Simulation summary

Compound; Symmetry; Method; Formation energy per atom [eV atom⁻¹]
AuRh5; P4/mmm, No. 123; optB88-vdW; 0.07